Simulation summary

Formula & System & Method & Remark & Result \\
\hline
CH$_{3}$CH$_{2}$CHCH$_{2}$* dissociation to CH$_{3}$CHCHCH$_{2}$* + H* at the (211) surface of iridium & - & RPBE//rev-vdW-DF2 & - & energy barrier for the surface reaction from the adsorbed initial state 0.14 eV; apparent activation energy relative to the gas-phase reactant -0.88 eV \\
low-density amorphous structure of InGaZnO$_{4}$ at 4.75 grams per cubic centimetre & O atom (bonded to 2 In and 2 Zn; 3.78 Å from the defect) at an O vacancy holding one H (charge -1; as H on metal; the missing O was bonded to 2 In, 1 Ga and 1 Zn; nearest metals Zn at 2.1 Å, Ga at 2.2 Å, In at 2.6 Å, Ga at 3.2 Å and In at 3.2 Å) & LAK on r2SCAN geometries & such values missed their lab check; a learned potential made the glass; it may ionize in a larger cell; metals trap two of the electrons, and in HSE06 such forms are almost never as stable as charge +1; includes a lasting rearrangement of the glass & nuclear quadrupole coupling constant C_Q of ¹⁷O 3.05 MHz \\
Sn_Ni in NiSi(111) (Ni/Si-terminated, site depth 0.5 Å) & axes b < a < c & r2SCAN+rVV10 on rescaled rev-vdW-DF2 geometries & the same calculation in rev-vdW-DF2 missed its lab check on pure metals; a host atom moved far off its site; reference state: metastable, as a structure with a displaced host atom lies over 1 eV lower & ΔE$_{seg}$ (this site minus the equivalent site at 4.0 Å depth) -3.37 eV \\
amorphous In-Zn oxide (In:Zn = 5:1) & O atom (bonded to 2 In and 2 Zn; 3.81 Å from the defect) at interstitial H (charge -1; as H on metal; nearest metals In at 1.9 Å, In at 1.9 Å, Zn at 2.8 Å, Zn at 2.9 Å and In at 3.1 Å) & LAK on r2SCAN geometries & such values missed their lab check; a learned potential made the glass; usually not the lowest form at this charge; includes a lasting rearrangement of the glass & nuclear quadrupole coupling constant C_Q of ¹⁷O -2.27 MHz \\
InI → In + I (gas phase) & - & r2SCAN-D4//ωB97X-D3(BJ) & not checked against measurements & BDE at 0 K 3.26 eV \\
Si-doped monoclinic ZrO$_{2}$ (P21/c) with 6.25% of cation sites substituted & clamped to the polar phase's (111) plane at 0% biaxial strain, in its own lowest orientation, one quasi-random Zr30Si2O64 cell & r2SCAN+rVV10 & not checked against measurements; the monoclinic phase is strongly distorted & relative energy with respect to the ferroelectric Pca2_1 film 33.0 meV per formula unit \\
In–Lu pair (neutral atoms, isolated) & lowest electronic state found, relative to the separate atoms & scalar-relativistic Hartree-Fock & not checked against measurements & energy relative to the separated atoms at R = 1.5 Å 36.12 eV; energy relative to the separated atoms at R = 1.6 Å 25.34 eV; energy relative to the separated atoms at R = 1.8 Å 12.59 eV; energy relative to the separated atoms at R = 2 Å 6.066 eV; energy relative to the separated atoms at R = 2.2 Å 2.574 eV; energy relative to the separated atoms at R = 2.4 Å 0.642 eV \\
gaseous [Ag(iPr-amd)]2 & iPr-amd: N,N'-diisopropylacetamidinato & ωB97M-V//PBE0-D3(BJ) & - & electronic ground-state spin multiplicity 1 \\
gaseous MnO(OH)2⁺ & triplet, cation of: dihydroxooxomanganese & ωB97X-D3(BJ) & a ground state's spin is unsure & min. Mn-O distance (centre to ligand) 1.514 angstrom; maximum centre-to-ligand Mn–O distance 1.680 angstrom; smallest angle subtended at manganese by two bonded oxygen atoms 113 degrees; largest ∠O–Mn–O 122 degrees \\
(2×1)-reconstructed Si(100) surface with each dimer capped by one OH and one H and all OH on the same side of the row & band of the Si-O stretch of OH bonded to Si (4 modes per cell), 1.2 nm² cell & r2SCAN+rVV10 & not checked against measurements; this method's intensities are noisy on Si and Ge, and weak ones by twofold or more & infrared intensity I$_{⊥}$ (per cell, field perpendicular to the surface plane) 270 km/mol \\
AlCl₃ on clean GaN(101̄0) & molecularly adsorbed at 1.01 per nm² & r2SCAN+rVV10 & at best metastable, as a reacted form is lower in r2SCAN+rVV10 & deformation energy of the surface 1.49 eV; adsorbate deformation energy 2.83 eV; interaction energy of the strained adsorbate and surface in the distortion/interaction analysis -7.78 eV; adsorption energy contribution from nonlocal vdW correlation -0.47 eV; ZPE change on adsorption 0.03 eV; highest harmonic ν̃ of the adsorbate 537 1/cm \\
wurtzite ZnO with Cd on 50% of the cation sites & stress-free, one quasi-random Zn24Cd24O48 cell, lowest unconstrained path found for polarization reversal in 48 formula units & HSE06 on r2SCAN+rVV10 geometries & - & calculated band gap (at the transition state) 1.65 eV \\